Calculated properties

orthorhombic SnCdSCl2 in Cmcm, ultrathin sheet, 2 layers by r2SCAN+rVV10 → ionization energy 6.07 eV
trigonal Ca2BaP2 in P-3m1, (10-11) facet, 14.5 Å film by hybrid DFT (HSE06) → ionization energy 3.63 eV
orthorhombic Si2GeSn in Fmm2, (010) facet, 14.5 Å film, hydrogen-capped by DFT (r2SCAN) → ionization energy 4.36 eV
monoclinic ruthenium diselenide in C2/m, ultrathin sheet, 2 layers by HSE06+D3 → ionization energy 5.50 eV